Computed values

rev-vdW-DF2 run on Cu(CH3N(CH2)CH2CH(CH3)O)(dmap) adsorbed on Al/Cu-terminated θ-CuAl2(101), dmap: 1-dimethylamino-2-propoxide (remark: the surface itself rearranges; some starts fell apart, so it may be short-lived) finished: shortest bond from adsorbate Cu to surface Cu = 2.39 Å, shortest bond from adsorbate Cu to surface Al = 2.58 Å, shortest bond from adsorbate C to surface Al = 2.02 Å, shortest bond from adsorbate O to surface Al = 1.78 Å, shortest bond from adsorbate O to surface Cu = 2.15 Å, longest Cu-N bond length within the adsorbate = 2.27 Å